Calculated properties

crystal, symmetry, theory, result
BaGeSi, "P-6m2, no. 187", AM05, volume 25.8 Å³/atom
iron aluminum hydride (FeAlH6), "R-3, no. 148", PBEsol, volume 6.6 Å³/atom
mercury magnesium sulfide (Hg4MgS5), "R-3m, no. 166", TPSS, calculated band gap 0.00 eV
Ca-Al-La-Ga compound CaAlLaGa, "F-43m, no. 216", PBEsol, elastic Debye temperature 295.8 K